crystal, symmetry, functional, result
NH4GaF4, I4/mcm, r²SCAN+rVV10, electron mass (in the ab plane) 0.52 m_e; electron mass (along c) 0.53 m_e
TlRbClF, P3m1, r²SCAN+rVV10, electron mass (in the ab plane) 0.69 m_e; electron mass (along c) 19 m_e
ordered Rb1.5Na0.5PaTe3, C2/m, r²SCAN+rVV10, electron mass (along a) 15 m_e; electron mass (normal to the ab plane) 21 m_e; electron mass (along b) 22 m_e
MnMgSi4O10, P4/ncc, r²SCAN+U, electron mass (in the ab plane) 0.69 m_e; electron mass (along c) 0.60 m_e